Simulation summary

Compound	System	Theory	Remark	Result
amorphous HfO2 with 6.7 OH per nm²	reaction [C11H19O2]* + HfCp(NMe2)3 → NMe2* + [C11H19O2]Hf(C5H5)(NMe2)2* (HfCp(NMe2)3 = (cyclopentadienyl)tris(dimethylamido)hafnium) at a full inhibitor layer of 2,2,6,6-tetramethyl-3,5-heptanedione (enol) (bound by Hthd + OH* → C11H19O2* + H2O; 1.7 per nm²), 1.19 nm² cell	HSE06-D3(BJ)//r2SCAN+rVV10	not checked against measurements; from a constrained structure, not a true saddle; one patch of a glass that a learned potential made	apparent activation energy relative to the separated reactants 3.94 eV; activation barrier from the adsorbed state 4.72 eV
methyl-functionalized amorphous SiO2 (model of SiOCH) with 2.8 Si-CH3/nm² and 1.4 OH/nm²	reaction O-H* + RuCpEt(CO)2 → O-Ru(C5H5)(CO)2* + C2H6 (RuCpEt(CO)2 = dicarbonyl(cyclopentadienyl)(ethyl)ruthenium) at a full inhibitor layer of acetic acid (bound by AcOH + OH* → C2H3O2* + H2O; 0.7 per nm²), 1.45 nm² supercell	optB88-vdW//r2SCAN+rVV10	not checked against measurements; one patch of a glass that a learned potential made; the slab may have a lower form	apparent activation energy relative to the separated reactants 1.43 eV; activation barrier from the adsorbed state 2.18 eV; transition-state destabilization by the inhibitor (positive if raised), inhibited minus uninhibited surface at their respective best sites 0.86 eV; energy change of reaction from isolated reactants to adsorbed products -0.41 eV; E(separated products) − E(separated reactants) -0.06 eV